{"compound": "(331)-oriented cubic ordered Mg0.25Cd0.75S surface", "space_group": "P-43m, #215", "method": "r2SCAN+rVV10", "surface energy [J/m²]": 0.78}
{"compound": "(0001)-oriented rhombohedral Ca3Ag2Al7 surface", "space_group": "R-3m, #166", "method": "RPBE", "remark": "on (0001), next to Al and Ca", "barrier to splitting gaseous N2 in RPBE [eV]": 0.39}